Computed values

formula	symmetry	case	method	remark	result
La3Sc	Imm2	+1.2% uniaxial strain along [010]	BLYP	-	average volume per atom 36.3 Å^3/atom
Cs₄HgCdTe₂	R3̄m	+1% biaxial strain in the (0001) plane	PBE	-	(0001) out-of-plane strain -0.458 %
Ge₂Bi₂Te₅	Cm	+1% biaxial strain in the (010) plane	PET-OMAD-S (machine-learned potential)	-	elastic strain energy 1.396 meV/atom; average in-plane stress (tensile positive) 0.710 GPa
PbCdSe₂	I4/mcm	-	PBE	-	average volume per atom 25.9 Å^3/atom
InAlP₂	P3m1	-2% biaxial strain in the (11-20) plane	PET-MAD-S 1.6 (machine-learned potential)	-	elastic strain energy 8.027 meV/atom; average in-plane stress (tensile positive) -2.848 GPa
Mn₁₀Fe₂InGa₃	Pm	-	PBE	-	magnetic moment 0.61 Bohr magnetons per atom
InS	-	two-dimensional (2D) nanosheet, -1.2% uniaxial strain along a shortest lattice vector	HSE06	-	theoretical VBM–CBM gap 2.93 eV
InSc₃N₄	Pmm2	+1% biaxial strain in the (001) plane	r²SCAN	doubtful	directional harmonic mean hole mass ⟨1/mh*⟩⁻¹ 0.726 mₑ
Zr₂TiVSi₄	Pmm2	at 3 GPa	r²SCAN	-	average volume per atom 15.9 Å^3/atom
SrMn₂As₂O₈	R3̄	-	r²SCAN	-	largest single-site spin moment (m_max) 4.520 μ_B
Hg₃STe₂	P3m1	-	PBEsol	doubtful	average volume per atom 31.5 Å^3/atom
Ga₈P₃As₅	P2	-	r²SCAN	-	average volume per atom 21.8 Å^3/atom
YNb	Cm	-1% uniaxial strain along [100]	MACE-MPA-0 (machine-learned potential)	doubtful: it relaxed to a cell whose proportions differ from the given one's by over 8%	elastic strain energy 0.413 meV/atom; longitudinal stress in uniaxial tension (+) or compression (−) -0.563 GPa
Fe₃CoNi₂	P4/mmm	-1% biaxial strain in the (001) plane	PBEsol	-	magnetic moment 1.76 Bohr magnetons per atom
tetragonal LiH₂N	-	-	r²SCAN	-	lowest zone-center optical phonon frequency (negative if imaginary) 119.9 cm-1; average electronic part of the relative permittivity 2.599; n∞ (orientational average) 1.612; birefringence (ne − no) 0.013
Pb₂SnSeTe₂	Imm2	-	r²SCAN	-	average volume per atom 32.5 Å^3/atom